Simulation summary

r²SCAN predicts that LiSrCaFeN2 (P42/m) has a D_calc of 3.58 g cm⁻³, an E_compound − E_competing phases of 9 meV per atom and a cohesive energy of 3.98 eV atom⁻¹.
r²SCAN gives Sr2Ag3Bi3S8 (R-3m) a D_calc of 6.02 g cm⁻³, an E_compound − E_competing phases of 39 meV per atom and a cohesive energy of 3.49 eV atom⁻¹.